PET-OMat-S+D3(BJ) (machine-learned potential) run on monoclinic YSc4N5 in C2/m, neutral scandium vacancy (V_Sc) (site 2 of 2), 30-atom cell, chemical potentials of the pure elements finished: formation energy = 9.50 eV